DFT results

crystal & space group & method & lowest zone-center optical phonon frequency (negative if imaginary) [cm⁻¹] \\
\hline
chalcopyrite silver aluminum selenide & I-42d, no. 122 & PBE+D3(BJ) & 19.43 \\